DFT results

- the reaction Si3H8* → SiH3SiHSiH3* + H* on Ni-terminated δ-Ni2Si(100) (axes b < a < c) precovered with 5.7 CO per nm², 1.05 nm² cell: rev-vdW-DF2 (remark: this method missed its lab check on clean surfaces' barriers; the layer rearranges into a higher form than its reference, and a lower one may exist; it may split as it lands) activation barrier from the adsorbed reactant 0.39 eV
- surface obtained by adding 1.3 Cl atoms per nm² to bare Mo(100), recoil ejection of MoCl from the surface, kick along the outward normal to the group MoCl as a whole with ligands that it shared with its neighbours, which has 9 Mo-Mo and 1 Cl-Mo bonds to the surface and whose Mo lies 2.11 Å below the highest atom, 0.79 nm² cell at 0 K: r2SCAN molecular dynamics (remark: this method missed its lab check on differences between elements' cohesive energies; the threshold for a recoil of one of its atoms alone could be quite different) threshold recoil energy 7.86 eV, ratio of the threshold recoil energy to the frozen-atom removal energy 1.04
- single-layer α-In2Se3-structured Al2SeTe2 with atomic planes Te/Al/Se/Al/Te from the bottom up, in a form with sixfold metals and the middle anion centred (AbCaB), on its own relaxed lattice: r2SCAN (remark: not checked against measurements) energy relative to the polar form 581.64 meV per 5-atom cell
- monoclinic hafnium oxide, niobium–hydrogen defect pair (Nb_Hf–H_i), net spin moment: 0 μB for charge 0, 1 μB for charge -1: HISS (remark: the host also self-traps holes; such values missed their lab check) vertical emission energy if radiative (hole capture at charge -1) 3.75 eV, vertical photoionization energy (hole release from charge 0) 5.72 eV
- CHCCHCHCO* → CHCCHCHC* + O* on Ir(100): r2SCAN+rVV10//rev-vdW-DF2 (remark: the same calculation in rev-vdW-DF2 missed its lab check) activation barrier from the adsorbed reactant 0.81 eV
- a Si vacancy near the interface of SiO2 on relaxed Si0.25Ge0.75(001), 0.2 Å into the amorphous SiO2 from interface 1, at a site bonded to 2 O + 2 Si: r2SCAN (remark: one site in one model; the defect moves or rebonds away from this site; includes a wider rearrangement of the stack; not converged with the cell's size; the same calculation in HSE06 missed its lab check) effective correlation energy U (charge -1) -0.40 eV
- bare m-ZrO2(-111) surface, C atom (bonded to 3 H and S) of intact adsorbed MeSH, coverage = 0.75/nm2: HSE06 ΔSCF on r2SCAN+rVV10 geometries (remark: its lab check passed, but had no case like this; at best metastable, as a reacted form is lower) core-level C 1s binding energy (from the vacuum level of the adsorbate-free surface, calibrated to one measured line) 290.92 eV
- amorphous Ga-Zn oxide (Ga:Zn = 1:5), 78 O atoms, defect-free, quenched sample 3: r2SCAN (remark: such values missed their lab check; a learned potential made the glass) mean size of the quadrupole coupling C_Q of ¹⁷O (over all) 2.94 MHz, mean size of the quadrupole coupling C_Q of ¹⁷O (over the 16 bonded to 3 metals) 4.57 MHz, mean size of the quadrupole coupling C_Q of ¹⁷O (over the 60 bonded to 4 metals) 2.51 MHz
- a-InGaZnO (In:Ga:Zn = 3:1:1), O atom (bonded to 3 In and 1 Ga at 1.88 to 2.29 Å), pristine, quenched model 6: HSE06 on r2SCAN geometries (remark: such values missed their lab check; a learned potential made the glass) quadrupole coupling C_Q of ¹⁷O -2.55 MHz
- β-Si3N4(0001) (NH2: 6.0/nm², NH: 6.0/nm²), reaction N-Al(NH2)(OiPr)* + NH3 → N-Al(NH2)2* + iPrOH (co-reactant's ligand exchange; following N-H* + AlMe2(OiPr) → N-AlMe(OiPr)* + CH4 and then N-AlMe(OiPr)* + NH3 → N-Al(NH2)(OiPr)* + CH4; the grafted Al is bonded to one N and two NH2 of the surface), calculated in a cell of 1.50 square nanometers: r2SCAN+rVV10 (remark: this method missed its lab check on barriers; other bonds change too) activation barrier (from the adsorbed state) 1.64 eV
- wurtzite Zn0.67Mg0.33O with tin substituted on 4.17% of cation sites and a compensating cation-vacancy concentration of 4.17% of cation sites, 0 GPa, one Zn28Mg16Sn2O48 quasirandom supercell, lowest of the unconstrained ferroelectric switching paths found, 48 formula units: LDA (remark: not checked against measurements) switching barrier 15.6 meV per formula unit
- a-InGaZnO (In:Ga:Zn = 1:2:1), Zn atom (bonded to 4 O and 1 H; to 4 O without the defect; 2.20 Å from the defect) at an O vacancy holding two H (charge 0; as two H on metals; the missing O was bonded to 2 Ga and 1 Zn; nearest metals Ga at 1.7 Å, Zn at 2.6 Å, Ga at 2.6 Å, Ga at 3.1 Å and Ga at 3.1 Å): r2SCAN (remark: such values missed their lab check; a learned potential made the glass; includes a lasting rearrangement of the glass; the sign means little, as η is near 1) quadrupole coupling C_Q of ⁶⁷Zn -33.5 MHz, field-gradient asymmetry η 0.97
- a-InGaZnO (In:Ga:Zn = 4:2:3), In atom (neighbours O at 2.11, 2.12, 2.13, 2.18, 2.19 and 2.36 Å; nearest metal Zn at 3.12 Å; 7.28 Å from the defect) at an O vacancy holding one H (charge 0; as H on metal; the missing O was bonded to 1 In, 1 Ga and 1 Zn; nearest metals Ga at 2.1 Å, Zn at 2.2 Å, In at 2.5 Å, Zn at 3.0 Å and Zn at 3.5 Å): LAK on r2SCAN geometries (remark: a learned potential made the glass; it may ionize in a larger cell; this form is never the stable one in HSE06) net s spin on the atom (in its PAW sphere) 0.002 electrons, net p spin on the atom (in its PAW sphere) 0.001 electrons, net d spin on the atom (in its PAW sphere) 0.000 electrons
- aqueous-phase reaction SiH2(GeH3)-OH + OH⁻ breaking the Si-O bond (cluster model of SiGe), 3 extra explicit H2O, [etchant] = 1 M, associative pathway: ωB97M-V/SMD//B3LYP-D4 (remark: this method missed its lab check) electronic energy of the reactant complex relative to the separated reactants -74.2 kJ/mol, electronic energy of the first transition state relative to the separated reactants (Si-O forms) -27.9 kJ/mol, electronic energy of the intermediate relative to the separated reactants (adduct) -67.0 kJ/mol, electronic energy of the second transition state relative to the separated reactants (Si-O breaks and H transfer) -30.3 kJ/mol, electronic energy of the product complex relative to the separated reactants -74.1 kJ/mol
- Co(acac)3/Co(0001), acac: acetylacetonate: optB88-vdW//rev-vdW-DF2 (remark: the same calculation in rev-vdW-DF2 missed its lab check) adsorption energy (negative if bound) -2.55 eV, formation energy (against Co(s), CH4(g), H2O(g) and H2(g)) 12.76 eV
- surface-hydroxylated (0001) α-Al2O3 (areal density of bridging OH = 15.3 nm⁻²), O atom (in CH3AlClO3; bonded to 2 O) of the adsorbed product of the step O-AlMeCl* + O3 → O-AlCl(CH2-OOOH)* (earlier: AlMe2Cl monomer binds at O-H and loses Me as CH4), coverage = 0.73/nm2: r2SCAN ΔSCF on r2SCAN+rVV10 geometries (remark: not checked against measurements; the product may have lower forms; less sure, as electrons probably drifted into a level that the hole pulls down) core-level O 1s binding-energy shift (relative to O bonded to 2 O in gaseous O3) -8.36 eV, final-state (screening) part of the O 1s shift (relative to O bonded to 2 O in gaseous O3) -2.17 eV
- an O vacancy with added 2 H near the interface of SiO2 on the polar faces of GaN, 1.4 Å into the amorphous SiO2 from interface 2, the N face, (000-1), of GaN against SiO2: HSE06 (remark: one site in one model; the passivant doesn't stay bonded at the defect) net spin moment (charge state +4) 0.00 μB
- short-circuited capacitor of (100)-oriented tetragonal HfO2 (space group P42/nmc) with (110)-oriented iridium electrodes, film of 8 cation layers held to the polar phase's cell, pseudocubic indexing, 4-fold axis in-plane and aligned with the polar phase's long axis, face-centred cubic Ir in-plane strained to the film, abrupt, single domain: r2SCAN+rVV10 (remark: not checked against measurements) energy relative to the same capacitor with a polar film 79 meV per formula unit, part of the energy relative to the polar capacitor that comes from the two interfaces and the field -0.11 J/m²
- hydrolysis of the Si–O bond in the SiO2 cluster model SiF3-OSiH3 by H2O in aqueous solution, associative pathway in pure water, 4 extra explicit H2O: ωB97M-V/C-PCM//B3LYP-D4 (remark: this method missed its lab check; in ωB97M-V/SMD it lies below a neighboring minimum, so is no barrier from that side) Gibbs energy of the second transition state relative to the separated reactants (H transfer, 25 °C) 22.5 kJ/mol
- amorphous In-Ga oxide (In:Ga = 1:2), In atom (bonded to 5 O; 2.50 Å from the defect) at interstitial H (charge -1; as H on metal; nearest metals Ga at 1.6 Å, In at 2.5 Å, Ga at 2.7 Å, Ga at 2.8 Å and In at 3.5 Å): r2SCAN (remark: such values missed their lab check, which had only other elements; a learned potential made the glass; usually not the lowest form at this charge; includes a lasting rearrangement of the glass) quadrupole coupling C_Q of ¹¹⁵In 263 MHz, field-gradient asymmetry η 0.36
- tetragonal (P42/nmc) HfO2 with Ti on 6.25% of the cation sites, clamped to the polar phase's (111) plane at -2% biaxial strain, in its own lowest orientation, one quasi-random Hf30Ti2O64 cell: r2SCAN (remark: the same calculation in r2SCAN+rVV10 missed its lab check; the tetragonal cell is distorted, and is tetragonal only on average) energy relative to the polar Pca21 film 16.3 meV per formula unit
- the reaction SiH4* + F* → SiH3* + HF* on Si-terminated C54-TiSi2(111) precovered with 15.4 F per nm², 1.36 nm² cell: r2SCAN+rVV10//rev-vdW-DF2 (remark: the same calculation in rev-vdW-DF2 missed its lab check on clean surfaces' barriers; the surface itself rearranges; the layer rearranges into a lower form than its reference; the layer has a lower arrangement that the search missed; may include a further rebuilding of the surface; the products may have a lower form, or attract; a lower path may have been missed; the top lies below the separated reactants or products) reverse activation barrier from the separately adsorbed products -0.26 eV
- InAlP2 (P-4m2) with Si on 12.5% of the In sites (1.4×10²¹ cm⁻³), ordered alloy, periodic array of neutral dopants, at the undoped r2SCAN lattice, no spin-orbit coupling: TASK on r2SCAN geometries (remark: not checked against measurements; the band is ill-defined at some k-points; the Fermi level is uncertain; the sampled k-points may miss some valleys) Fermi level above the conduction band edge 0.300 eV
- amorphous Ga-Zn oxide (Ga:Zn = 5:1), Ga atom (neighbours O at 1.87, 1.92 and 1.93 Å; H at 1.56 Å; nearest metal Ga at 3.04 Å; 1.56 Å from the defect) at an O vacancy with one H 2.9 Å away (charge -1; as H on metal; the missing O was bonded to 3 Ga; the metals nearest to the vacant site are Ga at 1.6 Å, Ga at 1.6 Å, Ga at 2.1 Å, Ga at 3.4 Å and Ga at 3.4 Å): HSE06 on r2SCAN geometries (remark: such values missed their lab check; a learned potential made the glass; metals trap two of the electrons) quadrupole coupling C_Q of ⁷¹Ga -29.1 MHz, field-gradient asymmetry η 0.57